TiN (100), bare, reaction [I]* + Ru(EtCp)2 → EtCp* + [I]Ru(EtCp)* (Ru(EtCp)2 = bis(ethylcyclopentadienyl)ruthenium) at a full inhibitor layer of iodoethane (bound by EtI → C2H5* + I*; 1.7 per nm²), less one molecule per cell,, 1.78 nm² cell, gas at 10 Pa
functional: transition-state theory on optB88-vdW//r2SCAN+rVV10
remark: not checked against measurements; the product can fall back, so it assumes a further step that takes 1 s; with estimated vibrations
base-10 logarithm of the per-site net rate in s⁻¹ at 150 °C, assuming no competing reactions: -12.2
base-10 logarithm of the per-site net rate in s⁻¹ at 250 °C, assuming no competing reactions: -9.9
base-10 logarithm of the per-site net rate in s⁻¹ at 350 °C, assuming no competing reactions: -10.1

bare Ru(0001) surface, reaction Ru(tmm)(CO)3 → Ru(tmm)(CO)3* (between the inhibitors; Ru(tmm)(CO)3 = tricarbonyl(trimethylenemethane)ruthenium) at a full inhibitor layer of (tert-butyl)(dimethylamino)dimethylsilane (bound by SiMe2(tBu)(NMe2) → SiC8H20N* + ½ H2; 1.9 per nm²), 1.57 nm² cell
functional: rev-vdW-DF2//r2SCAN+rVV10
remark: not checked against measurements; the inhibitors move aside, over an unknown barrier
reaction energy before product desorption, relative to the separated reactants: -1.21 eV

W(110), with half a layer of O in threefold hollows (2×1), reaction MoO2Cl2 → MoO2Cl* + Cl*, 1.13 nm² cell
functional: rev-vdW-DF2//r2SCAN+rVV10
remark: not checked against measurements; a structure isn't fully relaxed; other bonds change too
reaction energy with the products still adsorbed and the surface annealed, referenced to the separated reactants: -2.43 eV

bare Mo(110), reaction MoO2Cl2 → MoO2Cl* + Cl* at a full inhibitor layer of phenylphosphonic acid (bound by PhPO3H2 → PC6H6O3* + ½ H2; 2.0 per nm²), 1.54 nm² cell, gas at 10 Pa
functional: transition-state theory on r2SCAN+rVV10
remark: not checked against measurements; an unconfirmed saddle; other bonds change too; the product can fall back, so it assumes a further step that takes 1 s; with estimated vibrations
base-10 logarithm of the per-site net rate in s⁻¹ at 250 °C, assuming no competing reactions: -5.3
base-10 logarithm of the per-site net rate in s⁻¹ at 400 °C, assuming no competing reactions: -4.1
base-10 logarithm of the per-site net rate in s⁻¹ at 550 °C, assuming no competing reactions: -3.4

amorphous MoO₃ with 4.1 × 10¹⁴ OH/cm² (model of Mo native oxide), H2O adsorbed on a full inhibitor layer of 3-hexyne (bound by hexyne + H* → C6H11*; 2.7 per nm²), 1.46 nm² cell, gas at 10 Pa
functional: transition-state theory on HSE06-D3(BJ)//r2SCAN+rVV10
remark: r2SCAN+rVV10 missed its lab check on layers' densities and losses; one patch of a glass that a learned potential made
log10 of the equilibrium fractional coverage of the molecular (non-dissociated) precursor state at 250 °C, ignoring its reactions: -5.7

amorphous Al2O3 with 7.2 OH per nm², reaction O-H* + MoCl5 → O-MoCl4* + HCl at a full inhibitor layer of phenylphosphonic acid (bound by PhPO3H2 + OH* → PC6H6O3* + H2O; 3.6 per nm²), 1.11 nm² cell
functional: rev-vdW-DF2//r2SCAN+rVV10
remark: not checked against measurements; a higher saddle may lie on the way; one patch of a glass that a learned potential made; the slab has a lower form
transition-state energy relative to the separated reactants: 3.01 eV
reaction barrier from the adsorbed state: 3.85 eV
transition-state destabilization by the inhibitor (positive if raised), inhibited minus uninhibited surface at their respective best sites: 4.03 eV

amorphous HfO₂ with a surface F density of 6.7 nm⁻², reaction MoO2Cl2 → MoO2Cl* + Cl* at a full inhibitor layer of butanethiol (bound by BuSH + F* → C4H9S* + HF; 4.2 per nm²), less one molecule per cell,, 1.19 nm² cell
functional: optB88-vdW//r2SCAN+rVV10
remark: not checked against measurements; one patch of a glass that a learned potential made; other bonds change too; the slab has a lower form
reaction energy before product desorption, relative to the separated reactants: -0.87 eV

OH-terminated wz-CoO(0001), 5.7 bridge-bonded OH per nm², a model for cobalt's native oxide, reaction O-[C6H11]* + Hf(NMe2)4 → O-Hf(NMe2)3* + [C6H11]NMe2* (Hf(NMe2)4 = tetrakis(dimethylamido)hafnium) at a full inhibitor layer of 3-hexyne (bound by hexyne + H* → C6H11*; 2.8 per nm²), less one molecule per cell,, 1.40 nm² cell, gas at 10 Pa
functional: transition-state theory on optB88-vdW//r2SCAN+rVV10
remark: not checked against measurements; an unconfirmed saddle; the product can fall back, so it assumes a further step that takes 1 s; this method nearly closes the oxide's gap; with estimated vibrations
base-10 logarithm of the per-site net rate in s⁻¹ at 150 °C, assuming no competing reactions: -12.6
base-10 logarithm of the per-site net rate in s⁻¹ at 250 °C, assuming no competing reactions: -13.2
base-10 logarithm of the per-site net rate in s⁻¹ at 350 °C, assuming no competing reactions: -14.4